Simulation summary

1. vacant O site near the boundary between non-crystalline HfO2 and non-crystalline In3GaZn2O8, a-In3GaZn2O8 side, 2.5 Å from interface 1, local coordination 3 In + 1 Zn: r²SCAN (remark: one site in one model; shallow levels aren't counted; a lower structure may be missing) thermodynamically stable charge state for all Fermi levels in the gap of amorphous In3GaZn2O8 2 e
2. Sn on In's site with added H near the interface of amorphous Al2O3 on amorphous In3GaZn2O8, 6.6 Å into the amorphous In3GaZn2O8 from interface 1: HISS (remark: one site in one model; shallow levels aren't counted) thermodynamically stable charge state for all Fermi levels in the gap of amorphous In3GaZn2O8 2 e